compound; symmetry; functional; result
YSc2GaC; P4/mmm; DFT-PBEsol; bulk modulus B_0 99 GPa
AgRuScY; P4mm; DFT (LDA); calculated band gap E_g 0.00 eV
C2NbMo3; P-3m1; DFT (r2SCAN); "density of states within about 0.4 eV of the Fermi energy 0.435 states/eV per atom; highest Gamma-point phonon wavenumber of the calculated cell 668.4 1/cm; mixing enthalpy with respect to P-3m1 CMo2 and P-3m1 CNb2 -28.07 meV/atom"
Ga3RhY3Si2; P-62m; DFT (r2SCAN); volume per atom 19.1 Å³/atom